At the DFT-PBEsol level, Gd2MoO2 (space group I4/mmm) (on the lattice of Gd2BiO2) shows a mean distance to the nearest neighbour of 2.510 Å and a mean distance from the Mo site to its 20 nearest neighbours of 3.737 Å.

At the AM05 level, Br₆MoRb (space group R3̄m, no. 166) (remark: doubtful: it includes the strain energy of another functional's geometry) shows a formation energy of -1.1 eV per atom.

According to rMS-RPBEl, Ru3IrGa4 (space group R-3m) has a density of states within about 0.2 eV of the Fermi level of 0.676 states/eV per atom.

According to vdW-DF3-opt2, AlCu₃GaHf₂Ni (space group P3m1, no. 156) has a calculated band gap of 0.0 eV.

According to rVV10, C₂H₄S₂ (space group Pna2₁, no. 33) (+0.75% [010]/[100] shear strain) (remark: doubtful: the cell may not be fully relaxed) has a mean electron effective mass of 2.26 electron masses.

According to EAM (force field), PdTa₄ (space group I4/m, no. 87) (under 5 GPa) has a volume of 17 Å³ per atom.

According to PET-OMat-S (machine-learned potential), Cl₃CoIMn (space group P1, no. 1) (remark: not the ground state) has a formation energy of -0.9 eV per atom.

According to WC, NTa (space group P6₃/mmc, no. 194) (under 1.5 GPa) has a calculated band gap of 0.0 eV. As measured, NTa (ε, hexagonal B35) at ambient pressure has a band gap of 0 eV (a metal, no gap).